Relaxed structures from a DFT study of these cases:
- bis(ethylcyclopentadienyl)ruthenium adsorbed on a full inhibitor layer of (dimethylamino)trimethylsilane (bound by SiMe3(NMe2) + H* → SiC3H9* + C2H7N; 2.7 per nm²) on amorphous MoO3 with 4.1 OH per nm² (a model of molybdenum's native oxide)
- the reaction Ru(EtCp)2 → C14H17Ru* + H* (by C-H scission, and then H2O leaves to the gas; Ru(EtCp)2 = bis(ethylcyclopentadienyl)ruthenium) at a full inhibitor layer of (dimethylamino)trimethylsilane (bound by SiMe3(NMe2) + H* → SiC3H9* + C2H7N; 2.7 per nm²) on amorphous MoO3 with 4.1 OH per nm² (a model of molybdenum's native oxide)
- the reaction O-H* + Ru(EtCp)2 → O-Ru(EtCp)* + EtCpH (Ru(EtCp)2 = bis(ethylcyclopentadienyl)ruthenium) at a full inhibitor layer of (dimethylamino)trimethylsilane (bound by SiMe3(NMe2) + H* → SiC3H9* + C2H7N; 2.7 per nm²) on amorphous MoO3 with 4.1 OH per nm² (a model of molybdenum's native oxide)
- the reaction O-[C3H9Si]* + Ru(EtCp)2 → O-Ru(EtCp)* + [C3H9Si]EtCp (Ru(EtCp)2 = bis(ethylcyclopentadienyl)ruthenium) at a full inhibitor layer of (dimethylamino)trimethylsilane (bound by SiMe3(NMe2) + H* → SiC3H9* + C2H7N; 2.7 per nm²) on amorphous MoO3 with 4.1 OH per nm² (a model of molybdenum's native oxide)
- bis(ethylcyclopentadienyl)ruthenium adsorbed on a full inhibitor layer of (dimethylamino)trimethylsilane (bound by SiMe3(NMe2) + H* → SiC3H9* + C2H7N; 2.7 per nm²), less one molecule per cell, on amorphous MoO3 with 4.1 OH per nm² (a model of molybdenum's native oxide)
- the reaction Ru(EtCp)2 → C14H17Ru* + H* (by C-H scission; Ru(EtCp)2 = bis(ethylcyclopentadienyl)ruthenium) at a full inhibitor layer of (dimethylamino)trimethylsilane (bound by SiMe3(NMe2) + H* → SiC3H9* + C2H7N; 2.7 per nm²), less one molecule per cell, on amorphous MoO3 with 4.1 OH per nm² (a model of molybdenum's native oxide)
- the reaction O-H* + Ru(EtCp)2 → O-Ru(EtCp)* + EtCpH (Ru(EtCp)2 = bis(ethylcyclopentadienyl)ruthenium) at a full inhibitor layer of (dimethylamino)trimethylsilane (bound by SiMe3(NMe2) + H* → SiC3H9* + C2H7N; 2.7 per nm²), less one molecule per cell, on amorphous MoO3 with 4.1 OH per nm² (a model of molybdenum's native oxide)
- the reaction O-[C3H9Si]* + Ru(EtCp)2 → O-Ru(EtCp)* + [C3H9Si]EtCp (Ru(EtCp)2 = bis(ethylcyclopentadienyl)ruthenium) at a full inhibitor layer of (dimethylamino)trimethylsilane (bound by SiMe3(NMe2) + H* → SiC3H9* + C2H7N; 2.7 per nm²), less one molecule per cell, on amorphous MoO3 with 4.1 OH per nm² (a model of molybdenum's native oxide)

They can include metastable forms and reference structures, such as a clean host or a free molecule. Learned potentials proposed many of the starting structures, and made any amorphous part.

A slab (C9H30Mo24O75Si3), relaxed in r2SCAN+rVV10 with the first 43 atoms held:
141
Lattice="13 0 0 -6.5 11.2583 0 0 0 27.5" pbc="T T F"
O -2.151 4.494 6
O -0.95 9.185 7.229
O 8.567 1.091 7.396
Mo -2.117 4.834 7.626
O -1.539 6.527 7.747
O 6.435 5.624 7.984
O 9.152 5.327 8.115
O -0.499 4.087 8.322
O 10.257 3.019 8.43
O 5.813 8.746 8.506
O 2.169 2.164 8.592
O 3.189 4.625 8.637
Mo -1.074 8.255 8.609
O 0.763 7.199 8.722
Mo 8.963 1.84 8.828
O 2.924 8.847 8.979
O 7.749 3.328 9.081
Mo 7.602 5.463 9.164
O -2.623 8.65 9.317
O 4.824 2.537 9.488
Mo 2.947 3.269 9.6
O 0.022 9.267 9.84
O 9.829 0.616 9.915
O -0.38 1.605 9.937
O 7.693 7.056 9.885
Mo 1.635 8.255 9.87
Mo -0.291 3.282 9.985
O -5.095 9.765 10.029
O 7.378 1.193 10.089
Mo 6.277 8.704 10.109
O -2.503 11.09 10.23
Mo 6.331 2.698 10.397
O 1.331 3.843 10.587
O 6.424 4.612 10.554
O -1.199 6.78 10.633
O 5.244 7.024 10.683
O 5.21 9.742 10.907
Mo -3.538 9.984 10.949
O 9.081 5.018 10.977
O -1.529 3.874 11.064
O 2.178 7.141 11.236
O 3.85 4.557 11.278
O 2.118 9.838 11.312
O 3.049 2.053 11.46
Mo 9.019 0.254 11.623
O 9.061 2.454 11.718
Mo 4.914 5.754 11.888
O -2.703 8.6 11.99
O 5.972 2.429 12.052
Mo 9.666 4.043 12.285
Mo -1.499 7.244 12.254
O 7.17 8.29 12.373
O -4.082 10.898 12.353
O 10.328 0.204 12.654
O 0.161 7.748 12.775
O 7.538 0.502 12.861
O 0.857 2.048 13.01
O -2.143 5.778 12.956
Mo 2.757 1.697 13.138
O 6.089 5.056 13.082
O 3.935 6.69 13.073
Mo 2.008 7.202 13.208
O 11.12 3.135 13.469
O 4.56 0.752 13.631
O 8.613 4.421 13.621
O 3.306 3.094 13.892
Mo 6.292 1.168 14.004
O 1.557 5.846 14.103
Mo 7.079 8.389 14.106
Mo -0.498 2.335 14.245
O 2.306 8.526 14.245
O -1.861 8.1 14.493
O 6.595 2.841 14.627
O 5.704 9.357 14.594
O 6.957 6.729 14.778
O -4.437 9.043 14.836
O 2.127 0.752 14.921
Mo 6.709 4.766 14.926
H 2.896 9.81 14.888
O 12.02 0.819 14.951
H -2.29 10.768 14.971
O 3.34 10.604 15.306
O 6.576 0.226 15.368
O 0.119 3.348 15.468
H -0.728 4.765 15.84
O 5.291 4.86 15.792
O -2.525 10.407 15.848
Mo -2.655 8.323 15.995
O -1.406 5.433 16.097
O 7.975 4.699 16.2
O -3.563 6.842 16.24
O 10.181 3.118 16.27
Mo 4.884 10.51 16.278
Mo -4.396 11.063 16.441
H 1.44 7.292 16.483
H 1.545 9.054 16.611
O -6.15 10.651 16.63
Mo 9.936 4.752 16.654
O 4.667 9.046 17.069
C 1.477 8.128 17.185
O -1.35 8.183 17.227
H 6.552 7.637 17.286
O -3.931 9.317 17.43
O 10.978 0.457 17.571
O 2.412 0.923 17.648
H 8.099 0.887 17.709
H 2.394 8.022 17.769
H 7.475 6.422 18.174
C 7.015 7.409 18.245
H 8.528 2.502 18.282
O 9.926 4.828 18.346
Si -0.014 8.143 18.267
C 8.5 1.448 18.557
H -0.271 5.73 18.632
H -0.159 10.572 18.556
Si -4.733 8.672 18.783
Si 10.188 0.827 19.018
H 6.205 7.353 18.978
C -0.152 9.721 19.241
H 6.722 10.598 19.167
H -1.651 2.979 19.277
C -0.114 6.594 19.283
H -2.98 7.021 19.338
H 7.809 1.333 19.396
H 3.066 9.716 19.382
C -5.484 10.096 19.721
H 0.841 6.451 19.797
H -1.062 9.764 19.839
C 11.245 2.077 19.882
C -3.482 7.832 19.866
H 0.7 9.838 19.914
H -0.905 6.608 20.031
C 3.586 10.482 19.96
H -4.729 10.844 19.973
H -0.76 1.677 20.088
H 4.577 10.097 20.207
H -2.737 8.515 20.272
H -4.013 7.379 20.709
H 7.095 9.717 20.656
H 10.793 2.371 20.833
H 3.04 10.628 20.896

A slab (C9H30Mo24O75Si3), relaxed in r2SCAN+rVV10 with the first 43 atoms held:
141
Lattice="13 0 0 -6.5 11.2583 0 0 0 27.5" pbc="T T F"
O -2.151 4.494 6
O -0.95 9.185 7.229
O 8.567 1.091 7.396
Mo -2.117 4.834 7.626
O -1.539 6.527 7.747
O 6.435 5.624 7.984
O 9.152 5.327 8.115
O -0.499 4.087 8.322
O 10.257 3.019 8.43
O 5.813 8.746 8.506
O 2.169 2.164 8.592
O 3.189 4.625 8.637
Mo -1.074 8.255 8.609
O 0.763 7.199 8.722
Mo 8.963 1.84 8.828
O 2.924 8.847 8.979
O 7.749 3.328 9.081
Mo 7.602 5.463 9.164
O -2.623 8.65 9.317
O 4.824 2.537 9.488
Mo 2.947 3.269 9.6
O 0.022 9.267 9.84
O 9.829 0.616 9.915
O -0.38 1.605 9.937
O 7.693 7.056 9.885
Mo 1.635 8.255 9.87
Mo -0.291 3.282 9.985
O -5.095 9.765 10.029
O 7.378 1.193 10.089
Mo 6.277 8.704 10.109
O -2.503 11.09 10.23
Mo 6.331 2.698 10.397
O 1.331 3.843 10.587
O 6.424 4.612 10.554
O -1.199 6.78 10.633
O 5.244 7.024 10.683
O 5.21 9.742 10.907
Mo -3.538 9.984 10.949
O 9.081 5.018 10.977
O -1.529 3.874 11.064
O 2.178 7.141 11.236
O 3.85 4.557 11.278
O 2.118 9.838 11.312
O 3.048 2.054 11.46
Mo 9.02 0.254 11.623
O 9.062 2.454 11.718
Mo 4.914 5.754 11.888
O -2.702 8.602 11.991
O 5.972 2.429 12.052
Mo 9.666 4.044 12.286
Mo -1.5 7.244 12.254
O 7.176 8.289 12.369
O -4.083 10.897 12.353
O 10.329 0.204 12.653
O 0.16 7.745 12.776
O 7.539 0.503 12.862
O 0.856 2.046 13.011
O -2.146 5.777 12.955
Mo 2.755 1.696 13.139
O 6.09 5.055 13.081
O 3.935 6.689 13.073
Mo 2.007 7.197 13.208
O 11.12 3.134 13.47
O 4.561 0.752 13.627
O 8.612 4.421 13.622
O 3.305 3.092 13.894
Mo 6.292 1.168 14.004
O 1.556 5.839 14.098
Mo 7.083 8.387 14.103
Mo -0.499 2.333 14.246
O 2.303 8.518 14.25
O -1.86 8.095 14.499
O 6.591 2.842 14.628
O 5.707 9.358 14.587
O 6.958 6.727 14.776
O -4.435 9.041 14.836
O 2.128 0.747 14.919
Mo 6.707 4.766 14.926
H 2.893 9.807 14.89
O 12.019 0.817 14.954
H -2.287 10.76 14.973
O 3.34 10.601 15.301
O 6.574 0.226 15.367
O 0.118 3.346 15.469
H -0.735 4.762 15.835
O 5.287 4.863 15.79
O -2.524 10.402 15.851
Mo -2.652 8.319 16.001
O -1.414 5.43 16.089
O 7.971 4.696 16.201
O -3.566 6.841 16.244
O 10.179 3.112 16.273
Mo 4.884 10.501 16.272
Mo -4.396 11.057 16.439
H 1.443 7.289 16.469
H 1.549 9.048 16.633
O 6.85 10.642 16.627
Mo 9.931 4.747 16.654
O 4.664 9.033 17.053
C 1.479 8.11 17.188
O -1.349 8.175 17.235
H 6.559 7.633 17.277
O -3.93 9.314 17.432
O 10.979 0.44 17.573
O 2.409 0.919 17.645
H 8.066 0.764 17.753
H 2.396 7.992 17.771
H 8.507 2.417 18.19
H 7.463 6.421 18.186
C 7.009 7.411 18.243
O 9.923 4.827 18.345
Si -0.011 8.101 18.272
C 8.485 1.389 18.547
H -0.219 5.674 18.57
H -0.216 10.517 18.636
Si -4.735 8.669 18.784
Si 10.182 0.802 19.018
H 6.191 7.367 18.968
C -0.114 6.526 19.246
H 6.732 10.605 19.168
H -1.708 2.982 19.279
H -2.993 7.007 19.338
C -0.131 9.649 19.294
H 7.811 1.339 19.406
H 3.124 9.675 19.388
C -5.479 10.097 19.722
H 0.82 6.396 19.8
C 11.216 2.074 19.879
C -3.488 7.823 19.865
H 0.767 9.776 19.902
H -0.938 6.502 19.958
H -0.991 9.648 19.963
C 3.609 10.461 19.97
H -4.719 10.838 19.977
H -0.778 1.695 20.071
H 4.606 10.11 20.24
H -2.737 8.502 20.267
H -4.02 7.376 20.711
H 7.095 9.718 20.656
H 10.768 2.349 20.837
H 3.04 10.598 20.894

A slab (C23H48Mo24O75RuSi3), relaxed in r2SCAN+rVV10 with the first 43 atoms held:
174
Lattice="13 0 0 -6.5 11.2583 0 0 0 32.5" pbc="T T F"
O -2.151 4.494 6
O -0.95 9.185 7.229
O 8.567 1.091 7.396
Mo -2.117 4.834 7.626
O -1.539 6.527 7.747
O 6.435 5.624 7.984
O 9.152 5.327 8.115
O -0.499 4.087 8.322
O 10.257 3.019 8.43
O 5.813 8.746 8.506
O 2.169 2.164 8.592
O 3.189 4.625 8.637
Mo -1.074 8.255 8.609
O 0.763 7.199 8.722
Mo 8.963 1.84 8.828
O 2.924 8.847 8.979
O 7.749 3.328 9.081
Mo 7.602 5.463 9.164
O -2.623 8.65 9.317
O 4.824 2.537 9.488
Mo 2.947 3.269 9.6
O 0.022 9.267 9.84
O 9.829 0.616 9.915
O -0.38 1.605 9.937
O 7.693 7.056 9.885
Mo 1.635 8.255 9.87
Mo -0.291 3.282 9.985
O -5.095 9.765 10.029
O 7.378 1.193 10.089
Mo 6.277 8.704 10.109
O -2.503 11.09 10.23
Mo 6.331 2.698 10.397
O 1.331 3.843 10.587
O 6.424 4.612 10.554
O -1.199 6.78 10.633
O 5.244 7.024 10.683
O 5.21 9.742 10.908
Mo -3.538 9.984 10.949
O 9.081 5.018 10.977
O -1.529 3.874 11.064
O 2.178 7.141 11.236
O 3.85 4.557 11.278
O 2.118 9.838 11.312
O 3.037 2.066 11.458
Mo 9.004 0.257 11.626
O 9.043 2.453 11.691
Mo 4.911 5.756 11.886
O -2.69 8.6 12.004
O 5.983 2.452 12.055
Mo 9.661 4.03 12.274
Mo -1.494 7.237 12.259
O 7.222 8.279 12.349
O -4.096 10.892 12.347
O 10.303 0.215 12.672
O 0.174 7.749 12.763
O 7.516 0.503 12.861
O 0.805 1.947 12.97
O -2.135 5.762 12.956
Mo 2.735 1.69 13.129
O 6.084 5.057 13.086
O 3.939 6.701 13.068
Mo 2.017 7.24 13.212
O 11.073 3.055 13.443
O 4.529 0.836 13.572
O 8.6 4.405 13.606
O 3.164 3.116 13.914
Mo 6.25 1.163 13.996
O 1.589 5.903 14.149
Mo 7.144 8.384 14.082
Mo -0.515 2.304 14.212
O 2.335 8.583 14.219
O -1.762 8.036 14.531
O 5.773 9.365 14.556
O 6.569 2.834 14.653
O 7.003 6.731 14.763
O -4.383 9.073 14.809
O 2.135 0.737 14.919
Mo 6.727 4.76 14.913
H 3.02 9.824 14.96
O 12.066 0.865 15.094
O 0.149 3.431 15.315
O 6.502 0.208 15.356
O 3.504 10.567 15.411
H -0.682 4.782 15.774
O 5.318 4.892 15.808
O -2.51 10.264 15.944
Mo -2.554 8.321 16.023
O -1.317 5.45 16.133
O 8.01 4.704 16.159
O -3.529 6.833 16.192
O 10.206 3.177 16.255
Mo 5.08 10.396 16.341
Mo -4.209 10.928 16.337
H 1.318 8.571 16.426
H 1.481 6.823 16.473
Mo 9.984 4.824 16.63
O -6.023 10.547 16.6
H 2.032 3.689 16.714
C 1.441 7.718 17.098
O 4.804 8.894 17.054
H 8.435 1.264 17.188
O -1.314 8.14 17.339
H 1.773 10.782 17.358
H 6.142 1.72 17.485
H 5.233 3.2 17.539
O -4.007 9.138 17.461
O 2.629 0.766 17.634
H 6.391 7.246 17.551
H 2.402 7.845 17.6
O 11.202 0.273 17.75
H 3.336 5.888 17.728
H 0.073 2.141 17.766
C 1.771 3.625 17.761
C 8.415 0.45 17.916
H 7.736 3.458 18.14
H 7.677 6.172 18.129
C 5.784 2.493 18.166
C 0.716 2.811 18.321
O 9.928 4.9 18.324
Si 0.012 7.7 18.267
C 7.09 7.057 18.366
H 4.461 4.85 18.525
H -0.37 5.247 18.488
H -1.94 11.05 18.526
H 7.553 0.589 18.567
C 3.499 5.349 18.663
C 6.947 3.216 18.847
C 2.399 4.339 18.812
Si -4.825 8.514 18.767
Si 9.982 0.417 18.891
C -0.35 6.114 19.142
C 4.868 1.872 19.172
Ru 2.675 2.189 19.15
H 6.107 9.794 19.172
H 10.446 2.842 19.301
H 6.62 4.153 19.302
H 6.5 6.831 19.262
H 0.547 9.926 19.259
C 4.713 0.384 19.428
H -5.51 10.857 19.399
H 3.465 9.261 19.485
H 7.38 2.6 19.636
H -3.07 7.022 19.604
H 4.323 7.105 19.6
C 0.256 8.946 19.627
C 7.121 9.842 19.564
C 0.694 3.007 19.716
H -1.304 6.167 19.665
C 3.591 6.329 19.824
C 10.282 1.944 19.9
H 0.422 5.967 19.898
H -0.906 11.24 19.945
C 1.758 3.913 20.033
H 2.633 6.818 20.011
C -3.547 7.923 19.991
C 3.539 10.203 20.032
H -2.775 8.666 20.193
H -0.634 9.04 20.25
C 4.416 2.546 20.335
H 1.064 8.578 20.265
C 3.524 0.442 20.36
H 0.017 2.552 20.418
H 9.42 2.134 20.545
H 11.139 1.787 20.558
H 4.642 3.566 20.608
H 7.067 9.669 20.644
H 4.453 10.186 20.627
H 2.69 10.256 20.719
H -3.569 10.849 20.658
H 3.898 5.841 20.753
H -4.026 7.659 20.939
H 1.998 4.275 21.022
C 3.559 1.654 21.064
H 3.012 1.895 21.964

A slab (C9H30Mo24O75Si3), relaxed in r2SCAN+rVV10 with the first 43 atoms held:
141
Lattice="13 0 0 -6.5 11.2583 0 0 0 27.5" pbc="T T F"
O -2.151 4.494 6
O -0.95 9.185 7.229
O 8.567 1.091 7.396
Mo -2.117 4.834 7.626
O -1.539 6.527 7.747
O 6.435 5.624 7.984
O 9.152 5.327 8.115
O -0.499 4.087 8.322
O 10.257 3.019 8.43
O 5.813 8.746 8.506
O 2.169 2.164 8.592
O 3.189 4.625 8.637
Mo -1.074 8.255 8.609
O 0.763 7.199 8.722
Mo 8.963 1.84 8.828
O 2.924 8.847 8.979
O 7.749 3.328 9.081
Mo 7.602 5.463 9.164
O -2.623 8.65 9.317
O 4.824 2.537 9.488
Mo 2.947 3.269 9.6
O 0.022 9.267 9.84
O 9.829 0.616 9.915
O -0.38 1.605 9.937
O 7.693 7.056 9.885
Mo 1.635 8.255 9.87
Mo -0.291 3.282 9.985
O -5.095 9.765 10.029
O 7.378 1.193 10.089
Mo 6.277 8.704 10.109
O -2.503 11.09 10.23
Mo 6.331 2.698 10.397
O 1.331 3.843 10.587
O 6.424 4.612 10.554
O -1.199 6.78 10.633
O 5.244 7.024 10.683
O 5.21 9.742 10.907
Mo -3.538 9.984 10.949
O 9.081 5.018 10.977
O -1.529 3.874 11.064
O 2.178 7.141 11.236
O 3.85 4.557 11.278
O 2.118 9.838 11.312
O 3.033 2.055 11.466
Mo 9.014 0.256 11.621
O 9.057 2.455 11.713
Mo 4.915 5.752 11.887
O -2.697 8.605 11.987
O 5.969 2.431 12.052
Mo 9.667 4.041 12.283
Mo -1.5 7.243 12.254
O 7.228 8.273 12.335
O -4.085 10.895 12.355
O 10.331 0.217 12.639
O 0.164 7.731 12.781
O 7.533 0.505 12.866
O 0.83 2.026 13.017
O -2.152 5.78 12.955
Mo 2.73 1.693 13.142
O 6.095 5.062 13.08
O 3.928 6.674 13.075
Mo 1.978 7.091 13.209
O 11.113 3.136 13.475
O 4.55 0.764 13.631
O 8.611 4.42 13.616
O 3.277 3.086 13.903
O 1.508 5.636 13.912
Mo 6.282 1.181 13.998
Mo 7.125 8.386 14.066
Mo -0.524 2.31 14.258
O 2.238 8.275 14.419
O -1.85 8.116 14.474
O 5.747 9.368 14.507
O 6.592 2.854 14.624
O 6.982 6.74 14.758
O -4.401 9.045 14.822
O 2.097 0.743 14.924
Mo 6.726 4.773 14.921
H 2.875 9.637 14.885
O 11.96 0.8 14.96
H -2.31 10.813 14.985
O 3.338 10.473 15.185
O 6.558 0.251 15.373
O 0.102 3.306 15.489
H -0.709 4.773 15.839
O 5.313 4.885 15.794
O -2.54 10.441 15.86
Mo -2.647 8.354 15.972
O -1.387 5.446 16.078
O 7.999 4.716 16.188
Mo 4.853 10.41 16.205
O 10.204 3.131 16.281
O -3.528 6.863 16.251
Mo -4.433 11.053 16.445
H 1.296 9.792 16.623
O 6.816 10.616 16.611
Mo 9.96 4.771 16.653
H 1.737 8.095 16.861
O 4.681 8.904 16.919
O -1.323 8.281 17.196
H 6.597 7.578 17.264
C 1.418 9.006 17.369
O -3.94 9.318 17.427
O 10.862 0.273 17.542
O 2.347 0.915 17.657
H 8.071 0.936 17.966
H 2.225 9.301 18.045
H 7.499 6.386 18.2
C 7.036 7.373 18.239
H 8.61 2.591 18.268
O 9.948 4.854 18.342
Si -0.143 8.752 18.314
H -0.798 11.115 18.26
C 8.598 1.582 18.673
H -1.227 2.87 18.657
Si -4.725 8.649 18.778
Si 10.306 0.927 18.992
H 0.148 6.41 18.967
H 6.209 7.331 18.953
C -0.76 10.349 19.039
H 6.71 10.553 19.161
H -2.889 7.073 19.322
C 11.571 2.188 19.484
C 0.057 7.351 19.516
H -1.759 10.262 19.468
H 8.024 1.598 19.604
C -5.494 10.061 19.719
H -0.49 1.707 19.767
H -0.083 10.701 19.823
C -3.466 7.823 19.863
H 2.88 10.117 20.018
H -4.749 10.818 19.975
H 0.982 7.491 20.082
H -0.764 7.252 20.224
H 4.632 10.188 20.234
C 3.719 10.785 20.221
H 11.222 2.787 20.328
H -2.786 8.525 20.346
H -4.008 7.291 20.652
H 7.083 9.676 20.652
H 3.576 11.194 21.226

A slab (C9H30Mo24O75Si3), relaxed in r2SCAN+rVV10 with the first 43 atoms held:
141
Lattice="13 0 0 -6.5 11.2583 0 0 0 27.5" pbc="T T F"
O -2.151 4.494 6
O -0.95 9.185 7.229
O 8.567 1.091 7.396
Mo -2.117 4.834 7.626
O -1.539 6.527 7.747
O 6.435 5.624 7.984
O 9.152 5.327 8.115
O -0.499 4.087 8.322
O 10.257 3.019 8.43
O 5.813 8.746 8.506
O 2.169 2.164 8.592
O 3.189 4.625 8.637
Mo -1.074 8.255 8.609
O 0.763 7.199 8.722
Mo 8.963 1.84 8.828
O 2.924 8.847 8.979
O 7.749 3.328 9.081
Mo 7.602 5.463 9.164
O -2.623 8.65 9.317
O 4.824 2.537 9.488
Mo 2.947 3.269 9.6
O 0.022 9.267 9.84
O 9.829 0.616 9.915
O -0.38 1.605 9.937
O 7.693 7.056 9.885
Mo 1.635 8.255 9.87
Mo -0.291 3.282 9.985
O -5.095 9.765 10.029
O 7.378 1.193 10.089
Mo 6.277 8.704 10.109
O -2.503 11.09 10.23
Mo 6.331 2.698 10.397
O 1.331 3.843 10.587
O 6.424 4.612 10.554
O -1.199 6.78 10.633
O 5.244 7.024 10.683
O 5.21 9.742 10.907
Mo -3.538 9.984 10.949
O 9.081 5.018 10.977
O -1.529 3.874 11.064
O 2.178 7.141 11.236
O 3.85 4.557 11.278
O 2.118 9.838 11.312
O 3.022 2.056 11.473
Mo 9.01 0.257 11.621
O 9.05 2.456 11.709
Mo 4.913 5.753 11.887
O -2.692 8.608 11.986
O 5.966 2.433 12.052
Mo 9.666 4.039 12.281
Mo -1.498 7.244 12.254
O 7.26 8.269 12.323
O -4.085 10.891 12.358
O 10.329 0.222 12.639
O 0.167 7.731 12.778
O 7.527 0.506 12.863
O 0.809 1.997 13.029
O -2.15 5.783 12.959
Mo 2.713 1.688 13.147
O 6.094 5.065 13.081
O 3.924 6.673 13.077
Mo 1.973 7.073 13.211
O 11.112 3.123 13.461
O 4.544 0.774 13.638
O 8.612 4.422 13.613
O 3.247 3.083 13.914
O 1.495 5.604 13.878
Mo 6.278 1.186 13.998
Mo 7.147 8.393 14.051
Mo -0.543 2.296 14.271
O -1.835 8.126 14.471
O 2.216 8.229 14.452
O 5.773 9.396 14.465
O 6.598 2.859 14.626
O 6.981 6.752 14.749
O -4.383 9.04 14.823
O 2.084 0.73 14.931
Mo 6.734 4.779 14.921
H 2.854 9.611 14.886
O 11.933 0.802 15.005
H -2.311 10.826 14.993
O 3.33 10.448 15.161
O 6.555 0.255 15.37
O 0.098 3.308 15.481
O 5.323 4.89 15.799
H -0.681 4.797 15.853
O -2.538 10.448 15.867
Mo -2.617 8.366 15.975
O -1.349 5.471 16.114
O 10.231 3.17 16.197
O 8.012 4.734 16.179
Mo 4.848 10.346 16.177
O -3.497 6.87 16.263
Mo -4.446 11.036 16.45
Mo 9.981 4.792 16.641
O 6.812 10.574 16.611
H 1.339 9.93 16.726
O 4.686 8.803 16.809
H 1.818 8.236 16.924
H 6.623 7.551 17.239
O -1.278 8.31 17.182
C 1.452 9.12 17.448
O -3.924 9.308 17.431
O 10.85 0.125 17.577
H 8.619 2.065 17.554
O 2.317 0.901 17.666
H -1.014 2.789 18.181
H 7.504 6.357 18.19
C 7.049 7.348 18.22
H 2.221 9.415 18.168
O 9.955 4.809 18.331
Si -0.132 8.792 18.334
H -0.831 11.141 18.315
C 8.7 1.67 18.566
H 7.982 0.854 18.669
Si -4.714 8.619 18.77
Si 10.41 1.042 18.921
H 0.212 6.443 18.94
H 6.213 7.315 18.925
C -1.231 2.287 19.124
C -0.814 10.355 19.075
H 6.686 10.483 19.169
H 8.421 2.46 19.266
H -2.864 7.054 19.3
H -0.317 1.786 19.453
C 0.081 7.368 19.507
H -1.831 10.238 19.451
C -5.5 10.014 19.722
H -1.493 3.049 19.86
C -3.455 7.786 19.851
H -0.185 10.697 19.902
H -4.774 10.79 19.974
H 0.989 7.523 20.097
H -0.753 7.23 20.194
H 3.128 10.335 20.224
H -2.786 8.484 20.355
C 3.842 11.146 20.383
H -3.997 7.23 20.623
H 4.814 10.707 20.611
H 7.094 9.615 20.655
H 10.014 0.445 21.265
